With PBEsol + SOC + Boltzmann transport, we obtain for face-centered cubic Ir(111) with a 0.75 ML homoepitaxial adlayer of randomly occupied lattice sites (2 structures sampled and averaged, surface repeat unit of 102 Å²) (remark: the same calculation in r2SCAN missed its lab check) a diffuseness 1 - p of electron scattering (share of drift momentum lost, 0 if specular) of 0.826 and an added resistivity times thickness per surface of a thick film of 5.15 μΩ cm nm.
With PBEsol + Boltzmann transport, we obtain for F adatom on bcc Mo(111), one per surface cell (simulation cell covering 155 Å² of surface) (remark: the same calculation in r2SCAN missed its lab check) a diffuseness 1 - p of electron scattering (share of drift momentum lost, 0 if specular) of 0.967, an added resistivity times thickness per surface of a thick film of 10.88 μΩ cm nm, a diffuse-scattering cross-section per defect of 1.9 Å² and a rise in resistivity times thickness over the clean surface's, scaled to one defect per nm² of 0.21 μΩ cm nm.
Calculations on fcc Cu(111) roughened by a two-layer-high mound of about one monolayer of its own atoms (simulation cell covering 89 Å² of surface) with LAK + Boltzmann transport (remark: the same calculation in r2SCAN missed its lab check) yield a diffuseness 1 - p of electron scattering (share of drift momentum lost, 0 if specular) of 0.820 and an added resistivity times thickness per surface of a thick film of 9.63 μΩ cm nm.
Calculations on Si-terminated fluorite CoSi2(100) roughened by 0.5 monolayer of its own atoms on random lattice sites (2 structures sampled and averaged, surface repeat unit of 113 Å²) with LAK + Boltzmann transport (remark: the same calculation in r2SCAN missed its lab check on pure metals; the bare face reconstructs in this cell) yield a diffuseness 1 - p of electron scattering (share of drift momentum lost, 0 if specular) of 0.704 and an added resistivity times thickness per surface of a thick film of 11.46 μΩ cm nm.
Calculations on pristine, atomically flat Al(100) surface of fcc Al (simulation cell covering 128 Å² of surface) with PBEsol + Boltzmann transport (remark: the same calculation in r2SCAN missed its lab check) yield a diffuseness 1 - p of electron scattering (share of drift momentum lost, 0 if specular) of 0.071, an added resistivity times thickness per surface of a thick film of 0.75 μΩ cm nm, a diffuseness 1 - p of electron scattering (share of drift momentum lost, 0 if specular) (before relaxation) of 0.068 and an added resistivity times thickness per surface of a thick film (if it were fully diffuse) of 10.59 μΩ cm nm.
With LAK + Boltzmann transport, we obtain for a (100)-oriented θ-CuAl<sub>2</sub> surface ending in a layer of Al and bearing a single O adatom in each cell (slab cut with (Al) as the second layer, 1.09 Å beneath the top one, surface area per cell 115 Å²) (remark: the same calculation in r2SCAN missed its lab check on pure metals; the bare face reconstructs in this cell; includes a change of the whole surface's reconstruction) a diffuseness 1 - p of electron scattering (share of drift momentum lost, 0 if specular) of 0.644, an added resistivity times thickness per surface of a thick film (averaged over current directions) of 9.58 μΩ cm nm, an added resistivity times thickness per surface of a thick film (current along [001]) of 8.05 μΩ cm nm, an added resistivity times thickness per surface of a thick film (current along [010]) of 11.12 μΩ cm nm, a diffuse-scattering cross-section per defect of 18.7 Å² and a rise in resistivity times thickness over the clean surface's, scaled to one defect per nm² of 2.79 μΩ cm nm.
With LAK + Boltzmann transport, we obtain for bcc W(110) with 15.8 O atoms per nm², deposited at random and annealed (mean of 2 samples, 114 Å² surface cell) (remark: the same calculation in r2SCAN missed its lab check) a diffuseness 1 - p of electron scattering (share of drift momentum lost, 0 if specular) of 0.528, an added resistivity times thickness per surface of a thick film (averaged over current directions) of 8.61 μΩ cm nm, an added resistivity times thickness per surface of a thick film (current along [001]) of 11.88 μΩ cm nm and an added resistivity times thickness per surface of a thick film (current along [1-10]) of 5.33 μΩ cm nm.
With r²SCAN + Boltzmann transport, we obtain for Al-terminated CsCl-type ScAl(100) with a flat, clean surface (primitive surface cell) (remark: this method missed its lab check on pure metals) a diffuseness 1 - p of electron scattering (share of drift momentum lost, 0 if specular) of 0.026, an added resistivity times thickness per surface of a thick film of 0.94 μΩ cm nm, a diffuseness 1 - p of electron scattering (share of drift momentum lost, 0 if specular) (before relaxation) of 0.097 and an added resistivity times thickness per surface of a thick film (if it were fully diffuse) of 35.80 μΩ cm nm.
Calculations on hcp Ru(0001) roughened by a half-monolayer strip of its own atoms between two straight steps (neighbouring steps ca. 14.1 Å apart, surface area 76 Å² per cell) with PBEsol + Boltzmann transport (remark: the same calculation in r2SCAN missed its lab check) yield a diffuseness 1 - p of electron scattering (share of drift momentum lost, 0 if specular) of 0.449, an added resistivity times thickness per surface of a thick film (averaged over current directions) of 3.23 μΩ cm nm, an added resistivity times thickness per surface of a thick film (current along [11-20], parallel to the steps) of 1.89 μΩ cm nm and an added resistivity times thickness per surface of a thick film (current along [1-100], across the steps) of 4.55 μΩ cm nm.
Calculations on titanium adsorption system on fcc rhodium (111) with one adsorbed atom per cell (simulation cell covering 100 Å² of surface) with r²SCAN + Boltzmann transport (remark: this method missed its lab check) yield a diffuseness 1 - p of electron scattering (share of drift momentum lost, 0 if specular) of 0.778, an added resistivity times thickness per surface of a thick film of 4.04 μΩ cm nm, a diffuse-scattering cross-section per defect of 14.5 Å² and a rise in resistivity times thickness over the clean surface's, scaled to one defect per nm² of 0.75 μΩ cm nm.
Calculations on body-centered cubic W(100) covered by a thin melt-quenched WO<sub>3</sub> overlayer (layer areal density 45 atoms/nm², average of 2 samples, 161 Å² in-plane cell) with PBEsol + Boltzmann transport (remark: the same calculation in r2SCAN missed its lab check; a learned potential made the layer; the bare face reconstructs in this cell; a lower electronic state was found but not used) yield a diffuseness 1 - p of electron scattering (share of drift momentum lost, 0 if specular) of 0.792 and an added resistivity times thickness per surface of a thick film of 13.70 μΩ cm nm.
With PBEsol + Boltzmann transport, we obtain for Al-terminated D023 Al3Zr(101) with a flat, clean surface (cut with its top layer 0.49 Å above the next (Al) layer, termination variant 1, primitive surface cell) (remark: the same calculation in r2SCAN missed its lab check on pure metals) a diffuseness 1 - p of electron scattering (share of drift momentum lost, 0 if specular) of 0.516, an added resistivity times thickness per surface of a thick film (averaged over current directions) of 25.35 μΩ cm nm, an added resistivity times thickness per surface of a thick film (current along [010]) of 5.83 μΩ cm nm, an added resistivity times thickness per surface of a thick film (current along [10-1]) of 44.89 μΩ cm nm, a diffuseness 1 - p of electron scattering (share of drift momentum lost, 0 if specular) (before relaxation) of 0.523 and an added resistivity times thickness per surface of a thick film (if it were fully diffuse) of 49.10 μΩ cm nm.
Calculations on Pmmn Cu3Al(100) with one adsorbed C atom per cell (92 Å² surface cell, with the a axis shorter than b) with LAK + Boltzmann transport (remark: the same calculation in r2SCAN missed its lab check on pure metals) yield a diffuseness 1 - p of electron scattering (share of drift momentum lost, 0 if specular) of 0.536, an added resistivity times thickness per surface of a thick film (averaged over current directions) of 9.47 μΩ cm nm, an added resistivity times thickness per surface of a thick film (current along [001]) of 8.62 μΩ cm nm, an added resistivity times thickness per surface of a thick film (current along [010]) of 10.32 μΩ cm nm, a diffuse-scattering cross-section per defect of 39.8 Å² and a rise in resistivity times thickness over the clean surface's, scaled to one defect per nm² of 7.03 μΩ cm nm.
Calculations on MnP-type PdSi(010) with one adsorbed N atom per cell (137 Å² surface cell) with r²SCAN + Boltzmann transport (remark: this method missed its lab check on pure metals) yield a diffuseness 1 - p of electron scattering (share of drift momentum lost, 0 if specular) of 0.744, an added resistivity times thickness per surface of a thick film (averaged over current directions) of 17.10 μΩ cm nm, an added resistivity times thickness per surface of a thick film (current along [100]) of 14.47 μΩ cm nm, an added resistivity times thickness per surface of a thick film (current along [001]) of 19.73 μΩ cm nm, a diffuse-scattering cross-section per defect of 40.5 Å² and a rise in resistivity times thickness over the clean surface's, scaled to one defect per nm² of 9.32 μΩ cm nm.
Calculations on CsCl-structure NiAl(100) (Al-terminated) with one Si_ads per cell (simulation cell covering 131 Å² of surface) with PBEsol + Boltzmann transport (remark: the same calculation in r2SCAN missed its lab check on pure metals) yield a diffuseness 1 - p of electron scattering (share of drift momentum lost, 0 if specular) of 0.206, an added resistivity times thickness per surface of a thick film of 2.37 μΩ cm nm, a diffuse-scattering cross-section per defect of 24.1 Å² and a rise in resistivity times thickness over the clean surface's, scaled to one defect per nm² of 2.76 μΩ cm nm.
Calculations on Pd/Si-terminated Fe2P-type Pd2Si(0001) with 12.4 O atoms per nm², deposited at random and annealed (mean of 2 samples, cut with its top layer 1.75 Å above the next (Pd/Si) layer, termination variant 1, 145 Å² surface cell) with LAK + Boltzmann transport (remark: the same calculation in r2SCAN missed its lab check on pure metals; some of the deposited atoms didn't stay) yield a diffuseness 1 - p of electron scattering (share of drift momentum lost, 0 if specular) of 0.515 and an added resistivity times thickness per surface of a thick film of 24.75 μΩ cm nm.
Calculations on Al-terminated CsCl-type NiAl(111) under a thin melt-quenched SiO2 layer (layer areal density 40 atoms/nm², average of 2 samples, 128 Å² in-plane cell) with LAK + Boltzmann transport (remark: the same calculation in r2SCAN missed its lab check on pure metals; a learned potential made the layer) yield a diffuseness 1 - p of electron scattering (share of drift momentum lost, 0 if specular) of 0.852 and an added resistivity times thickness per surface of a thick film of 13.52 μΩ cm nm.
Calculations on Mo/Si-terminated A15 Mo3Si(100) with a flat, clean surface ((1×1) slab) with PBEsol + Boltzmann transport (remark: the same calculation in r2SCAN missed its lab check on pure metals) yield a diffuseness 1 - p of electron scattering (share of drift momentum lost, 0 if specular) of 0.126, an added resistivity times thickness per surface of a thick film (averaged over current directions) of 2.50 μΩ cm nm, an added resistivity times thickness per surface of a thick film (current along the less resistive of two perpendicular surface axes) of 2.48 μΩ cm nm, an added resistivity times thickness per surface of a thick film (current along the more resistive of two perpendicular surface axes) of 2.52 μΩ cm nm, a diffuseness 1 - p of electron scattering (share of drift momentum lost, 0 if specular) (before relaxation) of 0.130 and an added resistivity times thickness per surface of a thick film (if it were fully diffuse) of 19.84 μΩ cm nm.
Calculations on CsCl-type OsAl(110) with one N adatom per surface cell (simulation cell covering 102 Å² of surface) with LAK + Boltzmann transport (remark: the same calculation in r2SCAN missed its lab check on pure metals; the bare face reconstructs in this cell) yield a diffuseness 1 - p of electron scattering (share of drift momentum lost, 0 if specular) of 0.690, an added resistivity times thickness per surface of a thick film (averaged over current directions) of 7.65 μΩ cm nm, an added resistivity times thickness per surface of a thick film (current along [001]) of 4.12 μΩ cm nm, an added resistivity times thickness per surface of a thick film (current along [1-10]) of 11.18 μΩ cm nm, a diffuse-scattering cross-section per defect of 13.6 Å² and a rise in resistivity times thickness over the clean surface's, scaled to one defect per nm² of 1.51 μΩ cm nm.
With r²SCAN + Boltzmann transport, we obtain for fcc Cu(110) coated with a thin Ta film made by melt-and-quench (layer areal density 26 atoms/nm², average of 2 samples, 108 Å² in-plane cell) (remark: this method missed its lab check; a learned potential made the layer; so thin a layer can crystallize, which makes the result depend on the cell) a diffuseness 1 - p of electron scattering (share of drift momentum lost, 0 if specular) of 0.998, an added resistivity times thickness per surface of a thick film (averaged over current directions) of 13.12 μΩ cm nm, an added resistivity times thickness per surface of a thick film (current along [1-10]) of 13.05 μΩ cm nm and an added resistivity times thickness per surface of a thick film (current along [001]) of 13.20 μΩ cm nm.
Calculations on C11b MoSi2(110) with a flat, clean surface ((1×1) slab) with r²SCAN + Boltzmann transport (remark: this method missed its lab check on pure metals) yield a diffuseness 1 - p of electron scattering (share of drift momentum lost, 0 if specular) of 0.000, an added resistivity times thickness per surface of a thick film (averaged over current directions) of 0.00 μΩ cm nm, an added resistivity times thickness per surface of a thick film (current along [1-10]) of 0.00 μΩ cm nm, an added resistivity times thickness per surface of a thick film (current along [001]) of 0.00 μΩ cm nm, a diffuseness 1 - p of electron scattering (share of drift momentum lost, 0 if specular) (before relaxation) of 0.000 and an added resistivity times thickness per surface of a thick film (if it were fully diffuse) of 91.77 μΩ cm nm.
With r²SCAN + Boltzmann transport, we obtain for Si-terminated C54 TiSi2(010) with one adsorbed F atom per cell (cut with its top layer 0.72 Å above the next (Ti) layer, 163 Å² surface cell, with a the shortest axis and c the longest) (remark: this method missed its lab check on pure metals; the bare face reconstructs in this cell) a diffuseness 1 - p of electron scattering (share of drift momentum lost, 0 if specular) of 0.517, an added resistivity times thickness per surface of a thick film (averaged over current directions) of 10.00 μΩ cm nm, an added resistivity times thickness per surface of a thick film (current along [100]) of 6.95 μΩ cm nm, an added resistivity times thickness per surface of a thick film (current along [001]) of 13.15 μΩ cm nm, a diffuse-scattering cross-section per defect of 13.8 Å² and a rise in resistivity times thickness over the clean surface's, scaled to one defect per nm² of 2.68 μΩ cm nm.
With PBEsol + SOC + Boltzmann transport, we obtain for IrAl (110) face, CsCl-type, carrying 15.8 deposited oxygen atoms per square nanometre, put down at random and annealed (2 structures sampled and averaged, surface repeat unit of 101 Å²) (remark: the same calculation in r2SCAN missed its lab check on pure metals; a wider cell would probably scatter more) a diffuseness 1 - p of electron scattering (share of drift momentum lost, 0 if specular) of 0.460, an added resistivity times thickness per surface of a thick film (averaged over current directions) of 19.98 μΩ cm nm, an added resistivity times thickness per surface of a thick film (current along [001]) of 16.79 μΩ cm nm and an added resistivity times thickness per surface of a thick film (current along [1-10]) of 23.05 μΩ cm nm.